DFT results

[r2SCAN+rVV10] Pm-3m ScPt(110) on Fd-3m CoCr2O4(110) (remark: this method failed a lab check: work of separation): work of separation = 3.02 J/m²